Calculations on an O atom (neighbours Zn at 2.01 Å (which has 4 O), In at 2.07 Å (6 O), In at 2.16 Å (4 O); 3.63 Å from the defect) at an O vacancy holding one H (charge 0; as H on metal; the missing O was bonded to 3 In; nearest metals In at 2.3 Å, In at 2.3 Å, In at 3.0 Å, Zn at 3.2 Å and Ga at 3.2 Å) in amorphous InGaZnO$_{4}$ with a low mass density of 4.75 g cm⁻³ with HSE06 on r2SCAN geometries (remark: a learned potential made the glass; this form is never the stable one in HSE06) yield a s-orbital spin population in the atom's PAW sphere of 0.009 electrons and an on-site p spin magnetisation within the PAW radius of 0.086 electrons.